MgTiBr6 [R-3] by GW (G₀W₀@PBE) => theoretical smallest direct gap 2.994 eV
NbOs3 [Pm-3m] by TM => density of states within about 0.2 eV of the Fermi level 1.042 states/eV per atom, mean Fermi velocity 4.923 10⁵ m/s
TaWIrRh5 [Amm2] by r2SCAN+rVV10 => density of states within about 0.2 eV of the Fermi level 0.548 states/eV per atom
Pd6NiAu [P4/mmm], moments aligned ferromagnetically by mBEEF (remark: doubtful: it includes the strain energy of another functional's geometry) => energy of formation -0.04 eV per atom